Calculated properties

DFT (r2SCAN) gives TiZr$_{3}$O$_{8}$ [P$\bar{4}$3m] (under biaxial strain of -0.8% in the (001) plane) a static permittivity of 29.0. WC gives NiIrWV [Pmmm] a density of states within about 0.2 eV of the Fermi level of 0.599 states/eV per atom and a mean Fermi velocity of 4.650 10⁵ m/s.